r2SCAN meta-GGA predicts that Al2WO6 [P42/mnm] has a volume of 9.6 Å³/atom.

r²SCAN+U gives Sr39LaCu15HgO64 [Cm] a volume of 14.2 Å³/atom.